DFT results

Calculations on CaFe2As2 (I4/mmm) with r²SCAN yield a min. optical phonon freq. of 109 cm-1, a maximum phonon frequency ω_max at the Gamma point (no NAC) of 266 cm-1 and a frequency ω for in-phase motion of calcium and its periodic copies of 111 cm-1. Calculations on VO2(ClO2) (P21) with r2SCAN+rVV10 yield a min. optical phonon freq. of 86 cm-1, a highest phonon frequency at Γ with the non-analytical term correction of 1041 cm-1, a total hyperbolic bandwidth of 538 cm-1 and a lowest polar transverse optical phonon frequency ω_TO of 86 cm-1.